We ran PBE on a (001)-oriented surface of Al2NiCo (P2_1, no. 4) (film thickness 4.6 Å) and found that its work function is 4.47 eV.
We ran revTPSS on a neutral Si interstitial (Si_i) in Si3Ge7 (R3m, no. 160) (calculated in a cell of 40 atoms) and found that its calculated gap between filled and empty levels is 0.000 eV.
When a two-dimensional structure of Bi2Sb2S3Te2Se (Cm, no. 8) (thickness of 2 layers) is calculated with SevenNet-l3i5+D3(BJ) (machine-learned potential), the cleavage energy is 0.45 J/m2.
When monoclinic aluminum niobate is calculated with HSE06@PBE, the calculated band gap is 5.57 eV.
We ran PBEsol on a sheet of Ga6Se3Te2S and found that its mean distance to the nearest neighbour is 2.454 Å, its height between the outermost atoms is 4.994 Å, its lattice constant a is 6.620 Å, its mean distance from S to its 3 nearest neighbours is 2.344 Å and its mean distance from Te to its 3 nearest neighbours is 2.639 Å.
When a (110)-oriented surface of AlScN2 (P4/mmm, no. 123) (film thickness 4.3 Å) is calculated with PBEsol, the electron affinity is 2.46 eV.
We ran PBE+rVV10L on an I atom occupying a Se lattice site (I_Se) (site 1 of 2) in HfSeS (P-3m1, no. 164) (1 out of 16) (remark: doubtful: it includes the strain energy of another functional's geometry) and found that its substitution energy is 0.30 eV.
When a (10-10)-oriented surface of Al5Nb (P6_322, no. 182) (film thickness 4.3 Å) is calculated with PBE, the density of states within about 0.2 eV of the Fermi level is 0.817 states/eV per atom.